Calculated properties

Pb3SnTe4 [Cmmm] by GFN1-xTB (tight binding) → isotropic shear modulus μ (Hill approximation) 54.05 GPa, E_Hill 137.4 GPa, polycrystalline Poisson's ratio ν (Hill average) 0.271, longitudinal sound velocity vl (polycrystalline) 4.370 km s⁻¹, transverse acoustic velocity vT in polycrystalline form 2.450 km s⁻¹, Debye temperature from elastic constants 264.7 K
Hf2VNi3 [R-3m] by DFT-LDA → DOS near EF (about ±0.2 eV) 1.137 states/eV per atom
ZrPd7 [Fm-3m], at 3 gigapascals by DFT (PBEsol) → volume per atom 15 Å³/atom
gamma-TiAl [P4/mmm] by r2SCAN meta-GGA (remark: without LO-TO splitting) → highest-frequency Γ mode without LO–TO splitting 316 cm-1
As4GeS8 [F-43m], at 4.5 GPa by LAK → CBM effective mass 0.31 m0
Sc4SiPS2 [Cmme] by r2SCAN meta-GGA → DOS near EF (about ±0.4 eV) 0.236 states/eV per atom
MnNiSi [P63/mmc], at 3 GPa by DFT (PBEsol) → volume per atom 11 Å³/atom
Pd3WSe5 [R3] by r2SCAN-L → DOS near EF (about ±0.2 eV) 0.536 states/eV per atom
NaSbTe2 [Fdd2] by r2SCAN meta-GGA (remark: doubtful: the cells may differ in a second way, such as a distortion that only some of them made, so their differences needn't come from the stated change) → relative energy vs. C2/c ordering -0.365 meV atom⁻¹
Fe2Pd3Ni [C2/m] by EAM (force field) (remark: without LO-TO splitting) → highest-frequency Γ mode without LO–TO splitting 248 cm-1
CuNCO [Cm] by DFT (PBEsol) → CBM effective mass 1.43 m0
TaRhAu [I4mm], -3.6% biaxial strain in the (001) plane by r2SCAN meta-GGA → reflectivity at 589 nm 42.38 %, refractive index at 589 nm 4.134, absorption index k at 589 nm 1.529, refractive index at 193 nm 1.602, absorption index k at 193 nm 2.420